DFT results

* Mn5Ni8Sn3 (space group R-3m): r2SCAN meta-GGA electrons per atom (filled shells, Mn 3d) 5.6, band centre from the Fermi level (filled shells, Mn 3d) -3.06 eV, electrons per atom (filled shells, Ni 3d) 8.9, band centre from the Fermi level (filled shells, Ni 3d) -2.24 eV, electrons per atom (filled shells, Sn 5s) 1.4, band centre from the Fermi level (filled shells, Sn 5s) -8.89 eV
* Cr(BF4)2 (space group C2/c): HSE06 hybrid DFT theoretical least direct gap 4.30 eV